Simulation summary

Ge(111) with one H on every top Ge atom after H→Cl exchange of 7.2 per nm², 1.25 nm² slab cell | r2SCAN+rVV10 (remark: this method missed its lab check on level shifts) | highest occupied state of the slab's upper half relative to the vacuum level: -6.14 eV | E_CBM − E_vac for the slab's top half: -5.44 eV